PET-MAD-S 1.6 (machine-learned potential) predicts that tetragonal Ti2TaWN2 [P4mm, No. 99] (remark: without LO-TO splitting) has a highest optical phonon frequency at Γ of 556 cm^-1.
PET-MAD-S 1.6+D3(BJ) (machine-learned potential) predicts that orthorhombic NbVO5 [Pmn2_1, No. 31] (remark: without LO-TO splitting) has a highest optical phonon frequency at Γ of 997 cm^-1.
PBE+D3(BJ) gives trigonal ordered GaTe0.5Se0.5 [P-3m1, No. 164] (remark: without LO-TO splitting) a highest optical phonon frequency at Γ of 289 cm^-1.
PET-OMat-S (machine-learned potential) gives trigonal GaAl2AsSb2 [P3m1, No. 156] (remark: without LO-TO splitting) a highest optical phonon frequency at Γ of 344 cm^-1.
PBE+D3(BJ) gives monoclinic TiSnS4 [C2/m, No. 12] (remark: without LO-TO splitting) a highest optical phonon frequency at Γ of 352 cm^-1.
MEAM (force field) gives orthorhombic CoCu3 [Cmcm, No. 63] (remark: without LO-TO splitting) a highest optical phonon frequency at Γ of 243 cm^-1.
PET-OMat-S (machine-learned potential) predicts that orthorhombic ScTaB2 [Pmn2_1, No. 31] (remark: without LO-TO splitting) has a highest optical phonon frequency at Γ of 692 cm^-1.
GGA-PBE predicts that WMoGe2Si2 [P4mm] (remark: without LO-TO splitting) has a highest optical phonon frequency at Γ of 366 cm^-1.
PET-OMAD-S (machine-learned potential) predicts that orthorhombic AuIn2Sn2 [Fmm2, No. 42] (remark: doubtful; without LO-TO splitting) has a highest optical phonon frequency at Γ of 116 cm^-1.
PET-OMAD-S (machine-learned potential) gives orthorhombic Ru3Rh [Cmcm, No. 63] (remark: without LO-TO splitting) a highest optical phonon frequency at Γ of 253 cm^-1.
MACE-MPA-0 (machine-learned potential) predicts that RuNiCu3 [I4mm] (remark: without LO-TO splitting) has a highest optical phonon frequency at Γ of 241 cm^-1.
GGA-PBE gives cubic MgLaAuAl [F-43m, No. 216] (remark: without LO-TO splitting) a highest optical phonon frequency at Γ of 216 cm^-1.
PET-OMat-S (machine-learned potential) predicts that CsMoFeP2 [I-4m2] (remark: without LO-TO splitting) has a highest optical phonon frequency at Γ of 347 cm^-1.
GGA-PBEsol predicts that rhombohedral ordered Hg0.4Zn0.6S [R3m, No. 160] (remark: without LO-TO splitting) has a highest optical phonon frequency at Γ of 334 cm^-1.
GGA-PBE predicts that hexagonal TiCu [P-6m2, No. 187] (remark: without LO-TO splitting) has a highest optical phonon frequency at Γ of 239 cm^-1.
PBE+D3(BJ) gives rhombohedral TiGePTe2 [R3m, No. 160] (remark: without LO-TO splitting) a highest optical phonon frequency at Γ of 291 cm^-1.
PBE+D3(BJ) gives monoclinic ZrSnSe4 [C2/m, No. 12] (remark: without LO-TO splitting) a highest optical phonon frequency at Γ of 244 cm^-1.
LDA gives rhombohedral C [R-3m, No. 166] (remark: without LO-TO splitting) a highest optical phonon frequency at Γ of 1616 cm^-1. In the lab, C (diamond, Fd-3m) shows a highest zone-centre phonon of 1332 cm⁻¹ (single crystal, Raman).
PET-MAD-S 1.6+D3(BJ) (machine-learned potential) gives monoclinic Bi2Sb2SeTe5 [C2/m, No. 12] (remark: without LO-TO splitting) a highest optical phonon frequency at Γ of 171 cm^-1.
GGA-PBE predicts that NbMoCN [P63mc] (remark: without LO-TO splitting) has a highest optical phonon frequency at Γ of 664 cm^-1.
GGA-PBE gives orthorhombic ordered RhGe0.5Si0.5 [Pmn2_1, No. 31] (remark: without LO-TO splitting) a highest optical phonon frequency at Γ of 359 cm^-1.
MACE-MPA-0 (machine-learned potential) gives orthorhombic RhIrO4 [Cmmm, No. 65] (remark: without LO-TO splitting) a highest optical phonon frequency at Γ of 631 cm^-1.
MACE-MPA-0+D3(BJ) (machine-learned potential) predicts that monoclinic Bi2InSbTe6 [Pm, No. 6] (remark: without LO-TO splitting) has a highest optical phonon frequency at Γ of 162 cm^-1.
PET-MAD-S 1.6+D3(BJ) (machine-learned potential) gives rhombohedral In4AlP3Sb2 [R3m, No. 160] (remark: without LO-TO splitting) a highest optical phonon frequency at Γ of 418 cm^-1.
GGA-PBEsol predicts that rhombohedral AuSbTe2 [R3m, No. 160] (remark: without LO-TO splitting) has a highest optical phonon frequency at Γ of 137 cm^-1.
GGA-PBEsol predicts that trigonal Cs5RbCl6 [P-3m1, No. 164] (remark: without LO-TO splitting) has a highest optical phonon frequency at Γ of 151 cm^-1.
SevenNet-0 (machine-learned potential) predicts that Mg4CdO5 [Immm] (remark: without LO-TO splitting) has a highest optical phonon frequency at Γ of 583 cm^-1.
GGA-PBE gives rhombohedral Y2ScAlN4 [R3m, No. 160] (remark: without LO-TO splitting) a highest optical phonon frequency at Γ of 624 cm^-1.
GGA-PBE predicts that rhombohedral InCu3O2 [R-3m, No. 166] (remark: without LO-TO splitting) has a highest optical phonon frequency at Γ of 591 cm^-1.
SevenNet-0 (machine-learned potential) predicts that rhombohedral ordered CdSe0.2Te0.8 [R3m, No. 160] (remark: without LO-TO splitting) has a highest optical phonon frequency at Γ of 162 cm^-1.
EAM (force field) predicts that orthorhombic TiCuAl4 [Amm2, No. 38] (remark: without LO-TO splitting) has a highest optical phonon frequency at Γ of 297 cm^-1.
PET-MAD-S 1.6 (machine-learned potential) predicts that TaNbTe8 [P422] (remark: without LO-TO splitting) has a highest optical phonon frequency at Γ of 202 cm^-1.